Compound, Space group, Case, Method, Remark, Result
Sr3LuInO6, R-3c, (11-20) surface, r2SCAN, -, ionization energy 3.90 eV
orthorhombic Cu₂MgO₄Zr, Pbcm, -, HSE06, -, calculated least direct gap 3.55 eV; calculated band gap with spin-orbit coupling 3.45 eV
monoclinic O₆Sr₃Ta, P2₁/c, -, r2SCAN, -, shear modulus 46 GPa; Young's modulus 120 GPa
Y2HfSnW2O12, Pc, -, r2SCAN, -, volume 12.3 Å³/atom
monoclinic BiO₃Y₃(10-2), C2/m, -, r2SCAN, perhaps lowered by a distortion, surface energy 0.80 J/m2
orthorhombic GaPtTb, Pnma, -, r2SCAN, -, bulk modulus 123 GPa
monoclinic AsBiO₅Si, Cc, -, r2SCAN, -, density 5.83 g/cm³; energy above competing phases 66 meV/atom; cohesive energy 4.91 eV/atom
rhombohedral Os₃PdPtRu₅(0001), R-3m, -, r2SCAN, -, adsorption energy of whole H2 in r2SCAN -0.26 eV
tetragonal Cr₂Si(112), I4/mcm, -, r2SCAN, -, work function 4.23 eV
trigonal La₆Rh₅(10-11), P-31c, -, r2SCAN, -, surface energy 0.97 J/m2
hexagonal Mo₃NaSe₃, P6₃/m, -, HSEsol, -, net magnetic moment 0.00 μB/atom
hexagonal KLa₃Te₄, P6₃/mmc, metal: K, r2SCAN+rVV10, -, reduction limit against K 0.32 V; capacity for K of the first step of reduction 28 mAh/g; oxidation limit against K 1.21 V; capacity for K of the first step of oxidation 18 mAh/g